First-principles data

NaPmBr4 in P2/m by r2SCAN+rVV10 -> effective mass of holes at 4° to the bc-plane normal 0.72 mₑ, m*h,b 2.6 mₑ, hole band mass in a direction inclined at 4° to [001] 3.4 mₑ
monoclinic Ba6RhAs2I3 in C2/m, #12 by r2SCAN+rVV10 -> m* of holes at 2° from the a-axis 7.5 mₑ, m*h,b 8.7 mₑ, hole effective mass at 2° from the normal to the ab plane 13 mₑ
rhombohedral RbBa3BiO6 in R-3c, #167 by r²SCAN -> mh* (ab plane) 5.8 mₑ, hole mass parallel to the c-axis 7.0 mₑ
rhombohedral CrSCl (chromium thiochloride) in R3m, #160 by r2SCAN+rVV10 -> mh* (ab plane) 3.2 mₑ, hole mass parallel to the c-axis 4.8 mₑ
TmAl3C3 in P63/mmc by r²SCAN -> mh* (ab plane) 1.1 mₑ, hole mass parallel to the c-axis 0.16 mₑ
trigonal MgMnTeO6 in P312, #149 by r2SCAN+U -> mh* (ab plane) 3.5 mₑ, hole mass parallel to the c-axis 1.6 mₑ
rhombohedral TlAsO3 in R-3, #148 by r2SCAN+rVV10 -> mh* (ab plane) 0.90 mₑ, hole mass parallel to the c-axis 0.28 mₑ
Li3RuO4 in P2/c by r²SCAN -> hole band mass in a direction inclined at 15° to [001] 5.6 mₑ, effective mass of holes at 15° to the bc-plane normal 8.2 mₑ, m*h,b 26 mₑ
monoclinic AgBS2 in P21, #4 by r²SCAN -> m*h,b 1.3 mₑ, effective mass of holes at 19° to the bc-plane normal 2.0 mₑ, hole band mass in a direction inclined at 19° to [001] 2.4 mₑ
rhombohedral CsCr(NH3)6(ClO4)2Cl2 in R-3, #148 by r2SCAN+U+rVV10 -> mh* (ab plane) 7.4 mₑ
trigonal BiIr2O6 in P-31m, #162 by r²SCAN -> mh* (ab plane) 3.0 mₑ, hole mass parallel to the c-axis 0.23 mₑ
trigonal C12H24Br8Fe3N24 in P-3, #147 by r2SCAN+rVV10 -> hole mass parallel to the c-axis 25 mₑ